rev-vdW-DF2 predicts that inward diffusion of O at the TiN(100) surface (1.4 × 10¹⁴ O atoms/cm², migration from the most favorable site no deeper than 2.15 Å to the most favorable one 2.15–4.3 Å deep) (remark: not checked against measurements; a host atom moved far off its site; not the effective barrier, as the route passes a lower minimum that would trap the atom) has an E_TS − E_IS without zero-point energy of 3.36 eV.